Calculated properties

We ran r2SCAN on substitutional carbon on the oxygen site neighboring substitutional germanium on the gallium site (CO–GeGa) in monoclinic gallium(III) oxide (charge 0, at a 3-fold site of O and a 4-fold site of Ga, C1 symmetry, local vibrational mode: the highest of 2, mainly a stretch of Ge-C) (remark: its lab check passed, but had no case like this) and found that its harmonic isotopic shift Δν relative to ¹²C on ¹³C labeling of the defect's C atom is -31.9 cm⁻¹.
We ran rev-vdW-DF2 on the band of the Cu-O stretch of O bonded to three Cu and Hf (mixed with the antisymmetric Hf-O stretch of O bonded to three Cu and Hf; the lower in wavenumber of 2 such; one mode per cell) at the reacting site after the step HfCl4 → HfCl3* + Cl* on bare (111) facet of Cu2O (cell area 1.2 nm²) (remark: not checked against measurements; another termination may be more stable; the product may have lower forms) and found that its absolute IR intensity A per cell (E-field perpendicular to the surface) is 0.2 km/mol.
When GaMe3 adsorbed on α-quartz SiO2(10-10) with 7.6 vicinal silanols per nm² (intact molecule, surface coverage 0.76 nm^-2) is calculated with r2SCAN+rVV10 (remark: this method missed its lab check), the ΔE_ads (negative means binding) is -0.77 eV.
We ran TASK on r2SCAN+rVV10 geometries on 2H-WSe2 (P63/mmc) with 12.5% of the W atoms replaced by Re (2.0×10²¹ cm⁻³) (no SOC, bulk layered, periodic neutral dopants at the undoped r2SCAN+rVV10 lattice constants, mm2 site) (remark: not checked against measurements; another form is close in energy, and other methods may prefer it; its carriers are neither clearly free nor bound) and found that its K→H conduction valley energy at fraction 0.25 relative to the conduction band edge (undoped host) is 0.096 eV, its Ev − Ev,K (undoped host) is 0.222 eV and its Δ depth of the K valence valley below the valence band edge, doped vs. undoped is -0.114 eV.